Simulation summary

According to PBE, a neutral Zn vacancy (site 2 of 2) in Mg3CdZn2O6 [P3m1] (36-atom cell, from the pure elements) has a defect formation energy of 5.13 eV.

According to PBE, the (10-10) hafnium(III) nitride surface [P63/mmc] (slab thickness = 10.8 Å) (remark: doubtful: it includes the strain energy of another functional's geometry) has a surface formation energy of 2.04 J/m2.